V_Si near the fully strained Si₀.₅Ge₀.₅/Si(001) heterointerface, 0.7 Å from interface 1 on the Si₀.₅Ge₀.₅ side, at a site with 2 Ge and 2 Si nearest neighbours
functional: r2SCAN meta-GGA
remark: one site in one model; the same calculation in HSE06 missed its lab check
transition level above valence band of Si0.5Ge0.5 (0/-1): 0.06 eV
transition level above valence band of Si0.5Ge0.5 (-1/-2): 0.34 eV

H_i near the SiO₂/Si₀.₅Ge₀.₅(001) interface, Si₀.₅Ge₀.₅ coherently strained to Si, 2.1 Å deep in Si₀.₅Ge₀.₅ from interface 1, bonded to 2 Si in the +1 charge state and to 1 Si in the -1 state
functional: r2SCAN meta-GGA
remark: one site in one model; a metastable level in HSE06; includes a wider rearrangement of the stack; the same calculation in HSE06 missed its lab check
transition level above valence band of Si0.5Ge0.5 (+1/0): 0.24 eV

a Si dangling bond (backed by one Ge, one O and one Si) near the interface of HfO2/SiO2 on Si0.5Ge0.5(001) strained to Si, 0.6 Å into the Si0.5Ge0.5 from interface 1, the upper (001) face of Si0.5Ge0.5 against SiO2
functional: HSE06 hybrid DFT
remark: one site in one model; one charge is only metastable; this method failed its lab check on Si and SiC
transition level above valence band of Si0.5Ge0.5 (+1/0): -0.01 eV
transition level below conduction band of Si0.5Ge0.5 (+1/0): 0.75 eV
transition level above valence band of amorphous SiO2 (+1/0): 4.48 eV
transition level below conduction band of amorphous SiO2 (+1/0): 2.99 eV
transition level above valence band of amorphous HfO2 (+1/0): 3.70 eV
transition level below conduction band of amorphous HfO2 (+1/0): 1.86 eV